Calculated properties

amorphous InGaZnO4 of low density (5.24 g/cm³), Zn atom (with a share of the trapped electrons; neighbours O at 2.00, 2.07 and 2.14 Å; nearest metal Ga at 2.55 Å; 1.75 Å from the defect) at an O vacancy (charge 0; the missing O was bonded to 1 Ga and 2 Zn; nearest metals Ga at 1.6 Å, Zn at 1.7 Å, Zn at 2.1 Å, Zn at 2.9 Å and Ga at 3.0 Å) | LAK on r2SCAN geometries (remark: such values missed their lab check; a learned potential made the glass; includes a lasting rearrangement of the glass) | ⁶⁷Zn C_Q: 20.7 MHz | EFG tensor asymmetry: 0.72
gaseous SH(NEt2), name: (diethylamido)hydridosulfur | r2SCAN-D4//ωB97X-D3(BJ) (remark: not checked against measurements) | VIE: 8.65 eV | adiabatic IP: 7.32 eV | EA (adiabatic, anion made up of loosely associated fragments): 0.49 eV | VDE (anion optimizes to a loose complex of fragments): 2.57 eV
cubic CoSi (cobalt monosilicide) [P2₁3, cubic], vanadium on the Co site | RPBE (remark: not checked against measurements; it's magnetic in only some functionals) | ΔEf relative to the most stable V site (Co-rich limit set by E_f = 0 for a native defect): 2.36 eV | ΔEf relative to the most stable V site (Si-rich limit set by E_f = 0 for a native defect): 0.00 eV | ΔEf relative to the most stable V site (midpoint chemical potentials): 0.63 eV
orthorhombic HfSi₂ (hafnium disilicide) [Cmcm, orthorhombic], Cl_Si, the 4c Si site whose nearest neighbor is Si at 2.58 Å | DFT-r2SCAN | Ω_rel (supercell size: 216 sites): 9.4 Å3 | d_min(defect–Si): 2.77 Å | net atomic charge of the Cl defect atom from Bader analysis: -0.75 e